Simulation summary

formula & space group & case & functional & remark & result & experiment \\
\hline
InAlO3 & R3 & +2.25% biaxial strain in the (0001) plane & DFT-LDA & - & E(ε) − E(0) 15.06 meV per atom; average in-plane stress (tensile positive) 9.811 GPa & - \\
B$_{6}$AsSb$_{5}$ & Cm & - & GGA-PBEsol & - & reciprocal of the direction-averaged inverse hole effective mass 0.213 m0 & - \\
AuNiPdSn & P3m1 & - & SevenNet-l3i5 (machine-learned potential) & - & lowest zone-centre optic mode frequency (negative when imaginary) 64.27 1/cm & - \\
Nb$_{5}$C$_{2}$N$_{3}$ & R-3m & - & PET-OMat-S (machine-learned potential) & - & volume 11.3 Å^3/atom & - \\
Nb2MoRu9 & P4/mmm & -4.5% biaxial strain in the (110) plane & r²SCAN & - & volume 13.6 Å^3/atom & - \\
B2 RuTi & - & - & revPBE & without LO-TO splitting & highest-frequency Γ mode without LO–TO splitting 218 1/cm & - \\
Ca$_{3}$AsSb & Pmm2 & (001) biaxial strain, ε$_{∥}$ = +2%, ε$_{⊥}$ = 0 & B3LYP & - & computed lowest direct bandgap 1.756 eV & - \\
copper(I) sulfide & Pn-3m & - & PET-OMAD-S (machine-learned potential) & - & elastic tensor component C$_{11}$ 68.58 GPa; elastic tensor component C$_{12}$ 78.18 GPa; elastic tensor component C$_{44}$ -7.67 GPa & - \\
Ta$_{5}$NbN$_{6}$ & Cm & +1% axial strain in the [100] direction & r²SCAN & - & E(ε) − E(0) 1.580 meV per atom; tension-positive uniaxial stress 4.427 GPa & - \\
TaSnSe$_{4}$ & - & atomically thin sheet & GGA-PBE & - & DOS within ~0.2 eV of E$_{F}$ 0.408 states/eV per atom & - \\
InGa$_{2}$P$_{3}$ & P3m1 & same cell size and shape as InGa$_{2}$As$_{3}$ & PBE0 & - & computed lowest direct bandgap 1.489 eV & - \\
Nb2WMoS8 & P3m1 & +3% biaxial strain in the (0001) plane & r2SCAN+D3(BJ) & - & relative change in the (0001) interplanar spacing -0.879 % & - \\
Sn$_{2}$CGe & R3m & - & WC & - & volume 22.5 Å^3/atom & - \\
ordered Ta$_{0.2}$Nb$_{0.8}$C & C2/m & uniaxial strain ∥ [010]: +3%, transverse dimensions constant & GGA-PBEsol & - & DOS within ~0.2 eV of E$_{F}$ 0.356 states/eV per atom; E(ε) − E(0) 16.84 meV per atom; tension-positive uniaxial stress 16.14 GPa & - \\
zinc-blende GaN & F-43m & - & HSE06@PBE & - & computed bandgap energy 3.02 eV & band gap = 3.28 eV (zincblende, 0 K) \\
ordered In$_{0.625}$Al$_{0.25}$Ga$_{0.125}$Te & C2 & - & GGA-PBEsol & - & volume 29.5 Å^3/atom & - \\